| formula | space group | system | method | remark | result |
|---|---|---|---|---|---|
| rutile SnO2 | P42/mnm | Na on Sn's site, charge -3, no free-carrier scattering, 1e20 defects/cm³, averaged over directions | r2SCAN + T-matrix and Boltzmann transport | this method missed its lab check on dopants that give free carriers; the change in the bonds probably reaches beyond the atoms calculated | κL (300 K, defect mass perturbation only) 40.4 W/m·K |
| RuAl(110) (clean surface) | - | surface Ru atom (bonded to 6 Al and 4 Ru, and to C and Ga of the adsorbate; 0.2 Å above the adsorbate-free surface's top heavy atom) beside intact adsorbed GaEt3, surface concentration Γ = 1.00 nm⁻² | RPBE ΔSCF on r2SCAN+rVV10 geometries | its lab check passed, but had no case like this; partly dissociated, with a bond stretched by over 18%; at best metastable, as a reacted form is lower | Ru 3d5/2 binding energy shift relative to the substrate peak 0.24 eV |
| HF attack on cyclic Si(OH)₂O(SiH₂O) (a molecular model of strained SiO₂) in aqueous solution with cleavage of the Si–O bond at Si(OH)₂-O | - | 3 additional explicit H₂O, etchant at 1 mol L⁻¹, associative reaction path | LC-ωPBE-D3(BJ)/SMD//B3LYP-D4 | this method missed its lab check | effective activation Gibbs energy at 25 °C (maximum rise above the lowest preceding minimum, reactants included) 33.4 kJ/mol; log10 of the per-bond transition state theory rate in s⁻¹ at 25 °C in 1 M etchant 6.9 |
| the fcc Al(111) / 7 atomic planes of Ta-terminated rock-salt TaN(111) / fcc Al(111) junction | - | listed from the bottom up, matched at 16:13:16 surface cells, strained by up to 0.5%, each crystal's close-packed rows turned from the last one's by 14° then 14°, the two leads aligned | DFT-PBEsol | the same calculation in r2SCAN missed its lab check; an idealized interface; a lower structure may exist | adhesion strength as work of adhesion, TaN to overlying Al 3.73 J m-2 |
| amorphous InGaZnO4 of low density (5.53 g/cm³) | - | Ga atom (bonded to 4 O; 3.14 Å from the defect) at an O vacancy holding two H (charge +2; as one H on metal and a hydroxyl; the missing O was bonded to 1 In and 2 Ga; nearest metals Ga at 1.7 Å, In at 2.2 Å, Ga at 2.5 Å, Zn at 3.0 Å and Ga at 3.5 Å) | DFT-r2SCAN | such values missed their lab check; a learned potential made the glass | gallium-71 quadrupolar coupling C_Q -13.0 MHz; η (EFG) 0.54 |
| monoclinic ZrO2 | P21/c | interstitial N, charge +3, C1 symmetry, local vibrational mode: the 3rd highest of 3 | DFT-r2SCAN | its lab check passed, but had no case like this | harmonic frequency 883 cm^-1; harmonic vibrational frequency with the defect's ¹⁴N replaced by ¹⁵N 879 cm^-1 |
| isolated Cs atom on free-standing monolayer h-BN with a tetravacancy (one N and its 3 neighbours removed) whose 6 rim sites are occupied by O | - | - | r2SCAN+rVV10 | this method missed its lab check | Eb at the lowest-energy site, relative to the free atom (positive = bound) 0.93 eV; energy at the top of the pass-through barrier, relative to the atom far from the sheet 0.79 eV; lowest-energy-site energy with respect to bulk cesium -0.15 eV; E_f of the penetration transition state (μ_Cs = bulk Cs) 1.57 eV; energy relative to an adatom on the pristine sheet at its deepest site -0.65 eV; ETS for penetration vs. adatom on the pristine sheet 1.07 eV |
| polar orthorhombic (Pca21) HfO2 with Ti on 3.12% of the cation sites | - | stress-free, one quasi-random Hf31TiO64 cell, single domain, axis 1 the long one and 3 along the polarization as counted from fluorite | DFT-HSE06 | not checked against measurements | piezoelectric coefficient d33 -2.0 pm/V; piezoelectric coefficient d31 -6.2 pm/V; piezoelectric coefficient d32 -1.7 pm/V; piezoelectric coefficient d15 -5.5 pm/V; piezoelectric coefficient d24 4.9 pm/V; effective thin-film piezoelectric constant d33,f, clamped in plane, along c -3.84 pm/V |
| gaseous tris(dimethylamido)aluminium dimer ([Al(NMe2)3]2) | - | Al atom (bonded to 4 N; one of 2 alike), one molecule in free space | r2SCAN ΔSCF on r2SCAN+rVV10 geometries | its lab check passed, but lacked some of these elements | ΔBE(Al 2p3/2) vs. gas-phase AlCl₃ (reference Al bonded to 3 Cl) -4.27 eV; initial-state Al 2p3/2 chemical shift referenced to Al bonded to 3 Cl atoms in the free AlCl₃ molecule -3.77 eV; Al 2p3/2 final-state shift (screening part only) vs. Al bonded to 3 Cl in AlCl₃(g) -0.50 eV |
| m-HfO₂ | - | hafnium-site ruthenium (RuHf), overall spin moment 0 μB when the defect charge is -2, 1 μB when it is -3 | HISS | a lower electronic state was found; one charge is never the lowest (negative U); one vibration describes it poorly; from an extrapolated curve; such values missed their lab check | HR factor, q = -3, starting at the q = -2 geometry 86 |
| interstitial B at the coincidence interface of Al-terminated θ-CuAl2(001) with TiN(001) | - | interfacial solute density of one atom per 0.72 nm², 1:4 surface cells in coincidence at 0°, TiN side strained by 0.3% and 0.3% | RPBE | the same calculation in r2SCAN missed its lab check; an idealized interface, with no sites tried inside the TiN | change in Griffith work of interfacial separation per solute atom (Rice-Wang, negative if embrittling), solute on the CuAl₂ fracture surface 0.22 eV |
| zinc-blende AlAs | F-43m | silicon–hydrogen complex (Si_Al–Hᵢ), lowest-energy configuration for each charge state | DFT-r2SCAN | the pair may not be bound; not checked against measurements | minimum principal component of the elastic dipole tensor, charge state +2, Fermi level at the valence band maximum (positive for expansion) 2.3 eV; intermediate principal value of the force dipole tensor (elastic dipole, positive for dilation of the crystal) in the +2 charge state, EF at the valence band top 2.4 eV; highest principal component of the elastic dipole tensor, P_max (charge state +2, Fermi level at the valence band maximum, positive for expansion of the host) 5.8 eV |
| Ge1 Pt3 | I4/mcm | r2SCAN lattice parameters and atomic positions | DFT-PBEsol | the lattice has imaginary phonons at 295 K in one or more functionals | ⟨vF⟩ 3.45 ×10⁵ m/s |
| gaseous LaH⁺ | - | doublet, cation of: lanthanum monohydride | ωB97X-D3(BJ) | - | La–H interatomic distance 2.042 Å |
| intermediate in the aqueous cleavage of the Si-O bond of Si((CH2)3NH2)(OH)2-OSiH3 (a cluster model of a low-k film or a silane's monolayer) by F⁻ | - | 3 further explicit waters, etchant at 1 mol/L, associative path; at this point: adduct | B3LYP-D4/C-PCM | - | length of the Si–O bond to the leaving group 1.762 Å; silicon–fluorine distance in the new bond 1.840 Å; angle subtended at the central atom by the added group and the leaving group 175 ° |
| Ru | P6₃/mmc | Mo impurity on the (0001) surface, Mo adatom attached to the close-packed A step (square microfacet), one per 8.1 Å of step, unreconstructed vicinal (01-19) surface, alternating A and B steps, mean terrace width 10.5 Å | DFT-PBEsol | converged only to about 0.04 eV | work-function shift Δφ with respect to the clean surface -0.11 eV |
| pristine Mo(110) | - | In atom (bonded to 4 Mo of the surface) of reacted InCl3 (split into In (on Mo) and 3 × Cl (on Mo)), surface concentration Γ = 0.89 nm⁻² | r2SCAN ΔSCF on r2SCAN+rVV10 geometries | not checked against measurements; other products may be lower | In 3d5/2 chemical shift from indium bonded to 3 Cl in the free InCl₃ molecule, vacuum-referenced by adding the adsorbate-free surface's work function -5.46 eV; initial-state In 3d5/2 binding energy shift (vs. In bound to 3 Cl in gaseous InCl₃, work function of the adsorbate-free surface added) -1.77 eV; core-hole relaxation component of the indium 3d5/2 binding energy shift relative to In bonded to 3 Cl in an isolated InCl₃ molecule, vacuum-aligned by adding the work function of the adsorbate-free slab -3.69 eV |
| amorphous indium gallium zinc oxide with an atomic ratio of In:Ga:Zn = 4:1:1 | - | In atom (neighbours O at 2.10, 2.14, 2.18, 2.21 and 2.23 Å; H at 2.05 Å; nearest metal In at 3.21 Å; 2.05 Å from the defect) at an O vacancy holding two H (charge +2; as one H on metal and a hydroxyl; the missing O was bonded to 3 In and 1 Ga; nearest metals In at 2.2 Å, In at 2.2 Å, In at 2.3 Å, Ga at 2.4 Å and In at 3.1 Å) | DFT-r2SCAN | such values missed their lab check, which had only other elements; a learned potential made the glass | ¹¹⁵In NQCC (C_Q) -111 MHz; η (EFG) 0.79 |
| rock-salt MgO with 1 Be for Mg in 16 formula units | - | (111) film at 0% biaxial strain, space group R3m, pseudocubic axes a ≤ b ≤ c | PBEsol on r2SCAN+rVV10 geometries | this method missed its lab check | optical dielectric constant ε_opt (E ∥ a) 3.18; high-frequency dielectric constant along b 3.18; optical permittivity ε∞ along c 3.18 |
| non-crystalline SiO₂ with 4.1 surface OH groups per square nanometer | - | reaction O-[C4H12NSi]* + Ti(NMe2)4 → O-Ti(NMe2)3* + [C4H12NSi]NMe2 (Ti(NMe2)4 = tetrakis(dimethylamido)titanium) at a full inhibitor layer of bis(dimethylamino)dimethylsilane (bound by SiMe2(NMe2)2 + H* → SiC4H12N* + C2H7N; 2.1 per nm²), less one molecule per cell,, at a gas pressure of 10 Pa, in a 1.45 nm² simulation cell | transition-state theory on HSE06-D3(BJ)//r2SCAN+rVV10 | not checked against measurements; a higher saddle may lie on the way; an unconfirmed saddle; one patch of a glass that a learned potential made; the reference layer relaxed to a lower form; the slab has a lower form; with estimated vibrations | log10 of the forward rate constant from the adsorbed state (s⁻¹) at 250 °C -4.4 |
| EtNH2 adsorbed on hydroxylated anatase TiO2(001), with 4.7 terminal OH per nm² | - | undissociated, 0.78 molecules/nm² | HSE06-D3//r2SCAN+rVV10 | not checked against measurements; the real surface's reconstruction is left out; at best metastable, as a reacted form is lower in r2SCAN+rVV10 | adsorption energy E_ads (negative = exothermic) -1.14 eV |
| substitutional B at the Ni site 4.0 Å below the Ni/Si-terminated NiSi(111) surface | - | b < a < c setting | BEEF-vdW on rescaled rev-vdW-DF2 geometries | the same calculation in rev-vdW-DF2 missed its lab check on pure metals | energy to replace one nickel atom with boron, referred to gaseous BH₃ less 3/2 H₂ and to ferromagnetic solid nickel 1.66 eV |
| interstitial Ru in amorphous SiOCN containing 11% H | - | q = +2, EF = Eg/2 above the VBM, average of the lowest-energy sites of all cells | DD-PBE0 on r2SCAN geometries | not checked against measurements; the glass is a bond-switching model | solution energy (atomic Ru reference) -0.09 eV |
| gaseous MoF4(NHMe) | - | name: tetrafluoro(methylamido)molybdenum | ωB97M-V//ωB97X-D3(BJ) | not checked against measurements | adiabatic ionization energy (AIE) 9.24 eV |